Within DFT (r2SCAN), Ba2Bi2Ca3O2 in P-4m2 (remark: doubtful: the cell and its end members may not have kept one structure) is found to have an excess enthalpy over a mechanical mixture of P4/mmm Ba5Bi2O2 and P4/mmm Ca5Bi2O2 of 68.03 meV/atom.